Simulation summary

rhombohedral BaTiO₃ (space group R3m) (pressurized to 12 GPa) was studied in LDA (remark: doubtful), where its theoretical smallest valence-to-conduction band gap at the same k-point equals 1.899 eV. As measured, BaTiO3 (P4mm) at ambient pressure has a smallest direct gap of 3.05 eV (298 K, optical absorption).
Within PBE, NaLiTa₂O₆ (space group R3) is found to have an average volume per atom of 11.6 Å³ per atom.
trigonal BaSi₂ (space group P3̄m1) (pressurized to 2 GPa) was studied in r2SCAN, where its DOS within ~0.2 eV of EF equals 0.350 states/eV per atom.
SnMoS₂Se₂ (space group P3m1) was studied in PBE, where its DOS within ~0.2 eV of EF equals 0.248 states/eV per atom.
Within PBEsol, W3Ag (space group Cmmm) (at 4.5 GPa) is found to have an average volume per atom of 15.6 Å³ per atom.
Within PBE, Mn₆Cu₅Zn₂ (space group I4̄2m) is found to have an E_form of 0.17 eV per atom.
Cs₃Fe₂ZnF₉ (space group P6₃/mmc) was studied in r2SCAN, where its theoretical band gap on the k-point mesh, which may exceed the true gap (0 if below 0.1 eV) equals 0.89 eV.
Within PBE, CdZnS₂ (space group R3m) is found to have a me* of 0.15 m₀.